Computed values

Formula	System	Method	Remark	Core-level In 3d binding-energy shift (relative to its element's mean in the defect-free film) [eV]
amorphous InGaZnO$_4$ with a low mass density of 5.53 g cm⁻³	In atom (neighbours O at 2.06, 2.13, 2.14, 2.19 and 2.22 Å; nearest metal Ga at 3.00 Å; 3.96 Å from the defect) at an O vacancy (charge +2; the missing O was bonded to 3 In and 1 Ga; nearest metals In at 1.7 Å, Ga at 2.5 Å, In at 2.5 Å, In at 2.6 Å and Zn at 3.0 Å)	r2SCAN ΔSCF	not checked against measurements; a learned potential made the glass; includes a lasting rearrangement of the glass; without the cell's charged background, about 0.2 eV higher per unit of positive charge	0.20